Simulation summary

orthorhombic C5H3I2N [Fmm2], pressurized to 2 GPa
functional: HSE06+D3
me*: 0.73 m0

cubic KYbBr3 [Pm-3m], biaxial ε∥ = +1.5%, (111) plane
functional: HSE06
me*: 0.37 m0

SrMnSO6 [P312]
functional: SCAN+rVV10
me*: 1.30 m0

trigonal LaTaN2O [P3221]
functional: HSEsol
me*: 0.34 m0

tetragonal BaSrAg2Te2F2 [P4mm]
functional: r2SCAN
me*: 0.27 m0

thortveitite (scandium disilicate) [C2/m], pressurized to 10 GPa
functional: PBEsol
me*: 1.86 m0

rhombohedral Cs2SrBe2F8 [R-3m]
functional: r2SCAN
me*: 0.52 m0

dry ice (carbon dioxide), pressurized to 2 GPa
functional: MS2
me*: 0.71 m0

RbGaBr6 [P1]
functional: HSEsol
remark: doubtful
me*: 1.92 m0

Ba2Si3O8 [P21]
functional: LDA
me*: 0.45 m0

orthorhombic Na2ZnBr4 [Cmmm], biaxial ε∥ = -1%, (001) plane
functional: MGGAC
me*: 0.49 m0

tetragonal Ba2Sr2Se3Te [I4/mmm], pressurized to 8 GPa
functional: PBEsol
me*: 0.30 m0

cubic CaZrPb2O6 [F-43m]
functional: r2SCAN
me*: 0.35 m0

orthorhombic CBr2Se4 [Pna21], +0.75% [010] uniaxial strain
functional: rVV10
remark: doubtful: it relaxed to a cell whose proportions differ from the given one's by over 8%
me*: 0.46 m0

AsInO3 [Pnma]
functional: r2SCAN
me*: 0.78 m0

tetragonal CuPS3 [P42/mnm], pressurized to 3 GPa
functional: HSE06
me*: 1.16 m0